DFT results

HgGeSe (P3m1), Zn substituting for Hg, 1 in 9 / optB88-vdW / electronic density of states near the Fermi level (within about 0.4 eV) 0.192 states/eV per atom
L10 titanium aluminide, Al-site Zr (Zr_Al), 1/16 substitution / LDA / electronic density of states near the Fermi level (within about 0.4 eV) 0.941 states/eV per atom
WInO4 (Cmmm), (010) surface, 7.0 Å film / HSE06 (remark: doubtful: it includes the strain energy of another functional's geometry) / surface formation energy 0.76 J/m²
CrZn4, (110) film, about 13 Å thick ({210} on the underlying cubic axes), with Ag for the outermost Zn / PBEsol / electronic density of states near the Fermi level (within about 0.2 eV) 0.373 states/eV per atom / DOS spin polarization near EF -9.04 %
BaMnIrAs₂ (100) (I4̄m2, #119), 7.9 Å thick film / r2SCAN (remark: not the ground state) / net spin moment 0.70 μB/atom
EuAl₂Ge₂ (112̄0) (P3̄m1, #164), 8.4 Å thick film / HSE06 (remark: doubtful: it includes the strain energy of another functional's geometry) / surface formation energy 0.84 J/m²
Ca₂PtAu (010) (Amm2, #38), 5.8 Å thick film / HSE06 / electronic density of states near the Fermi level (within about 0.2 eV) 0.304 states/eV per atom
Sr₄HfCoO₈ (Cmmm, #65) / HISS / calculated largest energy gap near the Fermi level 3.461 eV / calculated occupied-unoccupied gap 3.461 eV / highest spin moment of any atom 1.087 μ_B
O1-nickel dioxide, Ni-site Au (Au_Ni), 1/9 substitution / PBEsol (remark: doubtful: it includes the strain energy of another functional's geometry) / substitution energy 3.49 eV
ZnSiO3 (Pnma), (100) surface, 9.8 Å film / r2SCAN+rVV10 / surface formation energy 1.50 J/m²
ZrAuZn₄ (P6/mmm, #191), neutral vacancy on the Zn sublattice (V_Zn), calculated in a cell of 36 atoms / PBEsol / electronic density of states near the Fermi level (within about 0.4 eV) 0.408 states/eV per atom
Al₇P₅As₂ (R3m, #160), neutral vacancy on the Al sublattice (V_Al) (site 5 of 7), calculated in a cell of 56 atoms / vdW-DF-cx (remark: doubtful: the moment doesn't fit the electron count, so bands are partly filled on this k-mesh) / M_tot per cell 1.204 μ_B / highest spin moment of any atom 0.242 μ_B